With PBE+U, we obtain for In2 K2 O7 V2 (P1, triclinic) a total magnetic moment per atom of 0.31 Bohr magnetons per atom.
With DFT-PBE, we obtain for Ag4 Br1 Cl5 In2 (P3m1, trigonal) (+1% biaxial strain in the (10-10) plane) an atomic volume of 32.6 A^3/atom.
With SevenNet-l3i5 (machine-learned potential), we obtain for Al2 Ni1 Ru1 (P4mm, tetragonal) (+0.5% uniaxial strain along [001]) an atomic volume of 13.0 A^3/atom.
With PET-OMat-S (machine-learned potential), we obtain for L21 Cu2CoSn a formation energy of 0.19 eV per atom.